First-principles data

MnPd in C2/m; PBE (remark: not the ground state); mean distance from the Mn site to its 12 nearest neighbours 2.810 Å
monoclinic MnZn13 intermetallic in C2/m, No. 12; PBEsol; mean distance from the Mn site to its 12 nearest neighbours 2.555 Å
monoclinic MnCo3 intermetallic in C2/m, No. 12; PBE; mean distance from the Mn site to its 12 nearest neighbours 2.499 Å